Simulation summary

Compound & Case & Functional & Isotropic ¹⁴N hfcc [MHz] & Dipolar hyperfine coupling T of ¹⁴N (A∥ = A_iso + 2T) [MHz] & e²Qq/h (¹⁴N) [MHz] & N↑ − N↓ in the atom's Voronoi cell [electrons] \\
\hline
aluminum nitride (AlN) & Ga dopant on an Al site neighboring a S dopant on a N site, charge 0, spin 1/2, about Cs symmetry, nucleus: N with 4 Al at 1.86 to 1.90 Å, 3.21 Å from the atom with the most spin & PBEsol on HSE06 geometries & 22.4 & 1.29 & -0.08 & 0.040 \\